{"formula": "TlPbCuAs2S5 (221)", "sg": "P-1", "xc": "r²SCAN+rVV10", "remark": "perhaps lowered by a distortion", "surface energy [J/m²]": 0.37}
{"formula": "Ca4ZnO5 (001)", "sg": "I4", "xc": "r2SCAN", "surface energy [J/m²]": 0.77}
{"formula": "B20 RuGe (221)", "xc": "PBEsol", "remark": "may be polar", "surface energy [J/m²]": 2.05}
{"formula": "SrPd8Cu4 (321)", "sg": "I4/mmm", "xc": "r2SCAN", "surface energy [J/m²]": 1.56}
{"formula": "Rb2Te3", "sg": "Pnma", "case": "(201) surface", "xc": "r²SCAN+rVV10", "surface energy [J/m²]": 0.24}
{"formula": "MnPd12Bi3", "sg": "Im-3m", "case": "(321) surface", "xc": "r2SCAN", "surface energy [J/m²]": 1.29}
{"formula": "Bi2ScS4Br (10-1)", "sg": "P2_1/m", "xc": "r²SCAN+rVV10", "surface energy [J/m²]": 0.20}
{"formula": "Pd7Te (331)", "sg": "Fm-3m", "xc": "r2SCAN", "surface energy [J/m²]": 1.35}
{"formula": "AgMgGaTe3 (110)", "sg": "Cc", "xc": "r2SCAN", "surface energy [J/m²]": 0.36}
{"formula": "Tc7Ni9 (001)", "sg": "I4/mmm", "xc": "r2SCAN", "surface energy [J/m²]": 2.74}
{"formula": "tolovkite (IrSbS)", "case": "(110)-oriented surface", "xc": "r2SCAN", "surface energy [J/m²]": 1.62}
{"formula": "Na2Pt4Sb3", "sg": "Cmce", "case": "(010) surface", "xc": "r2SCAN", "surface energy [J/m²]": 0.72}
{"formula": "Ta3Ni7 (100)", "sg": "P-1", "case": "treated as non-magnetic", "xc": "r²SCAN+rVV10", "surface energy [J/m²]": 3.11}
{"formula": "BaBi3Fe3TiO12", "sg": "R3", "case": "(10-14) surface", "xc": "r²SCAN+U", "surface energy [J/m²]": 0.82}
{"formula": "NdFe4Co (30-31)", "sg": "P-6m2", "xc": "r2SCAN", "surface energy [J/m²]": 1.92}
{"formula": "zinc-blende aluminum arsenide (311)", "sg": "F-43m", "xc": "r2SCAN", "remark": "may be polar", "surface energy [J/m²]": 1.14}